DFT results

Crystal; System; Method; Remark; Si–C distance for the scissile bond (attacked to departing atom) [Å]; Si–Br distance (attacked atom to the molecule's Br) [Å]; Distance between the attacking molecule's bromine and the transferring hydrogen [Å]; Distance d(C–H) between the leaving and transferred atoms [Å]
hydrogenated amorphous silicon carbonitride (SiCN:H) with 39% H (modelled as Si36N22C28H54); reaction Si-C + HBr → Si-Br + H-C of one molecule with one Si-C bond, at one 1.89 Å bond picked for a low transition state, with the attacked Si bonded to 1 H, 2 N and 1 C, and the leaving C to 1 H and 3 Si at angles of 99°, 112° and 124° to the bond, in the product; r²SCAN+rVV10; the glass is a bond-switching model; 3.18; 2.31; 2.40; 1.08